rhombohedral Sr3BiO6 (R-3), antimony at the bismuth position (Sb_Bi), 1 in 4 by vdW-DF-C09 => density of states within about 0.4 eV of the Fermi energy 1.015 states/eV per atom
Zr6MnIn2 (P-62m) by GGA-PBEsol => density of states within about 0.4 eV of the Fermi energy 1.066 states/eV per atom
tetragonal SrCrNiP2 (I-4m2), neutral carbon interstitial defect (C_i), 25-atom cell by HSE06 => density of states within about 0.4 eV of the Fermi energy 0.361 states/eV per atom
monoclinic ScNi9In2 (C2/m), lead at the indium position (Pb_In), 1 in 6 by BEEF-vdW => density of states within about 0.4 eV of the Fermi energy 1.105 states/eV per atom, spin polarization near the Fermi level -21.34 %, total spin moment per cell 6.063 μ_B, highest spin moment of any atom 0.291 μ_B
triclinic Y6Se2S3 (P-1), neutral selenium antisite on the yttrium site (Se_Y) (next to 3 S and 3 Se), 33-atom cell by GGA-PBEsol (remark: doubtful: it relaxed to a cell whose proportions differ from the given one's by over 8%) => density of states within about 0.4 eV of the Fermi energy 0.580 states/eV per atom
delta-TiN, cerium at the titanium position (Ce_Ti), 1 in 16 by r²SCAN => density of states within about 0.4 eV of the Fermi energy 0.414 states/eV per atom
tetragonal CrMnPd6 (P4/mmm), zinc at the manganese position (Zn_Mn), 1 in 4 by r²SCAN => density of states within about 0.4 eV of the Fermi energy 1.057 states/eV per atom, spin polarization near the Fermi level 23.38 %, total spin moment per cell 27.58 μ_B, highest spin moment of any atom 4.327 μ_B
BaCu2Al3 (Cmcm), Ni substituting for Cu, 1 in 8 by AM05 => density of states within about 0.4 eV of the Fermi energy 0.321 states/eV per atom